YAl3N4 (Cm, no. 8), Zn substitutional on Y, ordered alloy by r2SCAN with HSE06 band edges (remark: such peaks were too low in GaN; this method missed its lab check on levels) -> PL peak position for radiative electron capture by the 0 charge state 1.75 eV
the reaction cyclo[CCH(O)CHCHCHCH]* + O* → cyclo[CCCH(O)CHCHCH]* + OH* on Ru(10-11) by r2SCAN+rVV10//rev-vdW-DF2 (remark: not checked against measurements) -> ΔE of reaction with adsorbates at infinite separation 0.52 eV
unsupported (001) nanosheet comprising 3 cationic layers of orthorhombic Pca21-HfO2, polar axis along c, 1×2 supercell, 1 O²⁻ transferred from the negative to the positive surface per 52 Å² by HSE06 on r2SCAN+rVV10 geometries (remark: not checked against measurements; it may have no barrier to the lower form; only metastable; the k-mesh can miss a band edge) -> EA (bulk band edge, positive polar face) 3.29 eV, electron affinity χ of the negatively poled surface, referenced to the bulk conduction band minimum 2.45 eV
interstitial O2 in amorphous In-Zn-O (In:Zn = 2:1), void-adjacent site, q = 0 geometry: triplet O2, no metal bond on one O, d(O–In) = 2.56 Å for the other, EF = E_CBM, referenced to gas-phase O2 by r2SCAN (remark: a learned potential made the glass; not checked against measurements, and a related check on crystals missed; without dispersion; one site in one model) -> E_form, charge state 0 0.90 eV, E_form, charge state -2 0.68 eV
a 6-atom Ru cluster on monolayer 1T-HfS2, unreacted with the surface by PBEsol (remark: the same calculation in r2SCAN+rVV10 missed its lab check; a larger cell may hold a lower, longer shape; rests on an intact structure that is metastable against reacting with the surface; the flat form isn't level) -> energy of the heaped or upright form less the flat-lying form 0.00 eV
isolated neutral Ar–Lu atom pair, putative electronic ground state by scalar-relativistic r2SCAN -> HOMO energy at 0.3 Å -3.46 eV, HOMO energy at 0.35 Å -2.67 eV, HOMO energy at 0.4 Å -2.83 eV, HOMO energy at 0.45 Å -3.22 eV, HOMO energy at 0.5 Å -3.17 eV, HOMO energy at 0.6 Å -3.21 eV
amorphous HfO2 on amorphous InGaZnO4, mean line of the regular Hf atoms inside the amorphous HfO2 in a stack by r2SCAN ΔSCF on HSE06 geometries (remark: one small model of the interface) -> Hf 4f XPS chemical shift relative to the free HfF4 molecule (solid referred to the valence band edge of amorphous InGaZnO4, molecule to the vacuum level) -10.92 eV
the reaction MoOCl* → MoCl* + O* on Si-terminated tetragonal MoSi2(112) by harmonic transition-state theory on optB88-vdW//rev-vdW-DF2 (remark: the same calculation in rev-vdW-DF2 missed its lab check on barriers) -> log10 of the forward rate constant in s⁻¹ at 200 °C 2.5, log10 of the forward rate constant in s⁻¹ at 300 °C 4.3, log10 of the forward rate constant in s⁻¹ at 400 °C 5.6, base-10 logarithm of the per-site reverse rate constant in s⁻¹ at 300 °C and unit coverages 3.6
adlayer of cod on Al-terminated θ-CuAl2(001), 1.83 nm² cell, cod: 1,5-cyclooctadiene by optB88-vdW//rev-vdW-DF2 (remark: not checked against measurements; the surface itself rearranges; at best metastable in rev-vdW-DF2; a forced packing, past saturation) -> mean energy of adsorption per adsorbed species at 4.4 nm⁻² (more negative = stronger binding, zero = unbound) 0.03 eV
reaction of H2O2 with Si(OH)(SiH3)2(OSiH3) in water to give H2O and Si(OH)(SiH3)(OSiH3)2, 1 M in pure H2O, no dissociation, no explicit solvent waters by r2SCAN-D4/SMD//B3LYP-D4 (remark: checked against only a few measurements) -> reaction free energy at 25 °C -535.3 kJ/mol
amorphous indium-gallium oxide (1:2 In:Ga), O atom (bonded to 3 In and 1 Ga at 2.00 to 2.23 Å), non-defective cell, melt-quench realization 2 by r2SCAN with semicore states (remark: such values missed their lab check; a learned potential made the glass) -> ¹⁷O NMR quadrupolar coupling parameter C_Q 1.66 MHz
SiHF3_ad → SiHF2_ad + F_ad on TiSi2(021) (C49 phase, Si termination, axes b > c > a) by r2SCAN+rVV10//rev-vdW-DF2 (remark: the same calculation in rev-vdW-DF2 missed its lab check) -> forward activation barrier from the adsorbed reactant 0.55 eV, transition-state energy referenced to the vapour-phase reactant 0.32 eV
gaseous MoCl4(NEt2), name: tetrachloro(diethylamido)molybdenum by ωB97M-V//ωB97X-D3(BJ) -> energy change on structural relaxation of the anion after vertical electron attachment -0.77 eV
the gas-phase reaction Zn(OMe)2 → Zn(OMe) + OMe by a collision-limit estimate on CCSD(T)//PBE0-D3(BJ) (remark: not checked against measurements) -> log10 k∞ (s⁻¹), upper bound, 200 °C -21.1, log10 k∞ (s⁻¹), upper bound, 300 °C -14.1, log10 k∞ (s⁻¹), upper bound, 400 °C -9.3
beta-Ga2O3, N substitutional on O, charge 0, spin 1/2, on the O site with 3 Ga at a mean 1.87 Å, about Cs symmetry, nucleus: Ga with 4 O at 1.83 to 1.86 Å, 3.39 Å from the atom with the most spin, mean of 2 alike by DD-PBE0 on HSE06 geometries -> Voronoi atomic spin population ρ -0.001 electrons
the gas-phase reaction Ru(chd)(CO)2 + C6H5OH → RuH(OC6H5)(chd)(CO)2, second reactant: a molecular model of a phenolic hydroxyl; surface modeled: an oxidised carbon mask, or a resist; chd: 1,3-cyclohexadiene by ωB97X-D3(BJ) -> product H-O distance for the bond that was broken 2.96 Å, Mayer's bond order for the ruptured hydrogen-oxygen bond in the reaction product 0.00, product Ru-H bond length (bond formed by the reaction) 1.55 Å, MBO of the newly formed Ru–H bond in the product 0.92, product Ru-O bond length (bond formed by the reaction) 1.98 Å, MBO of the newly formed Ru–O bond in the product 0.55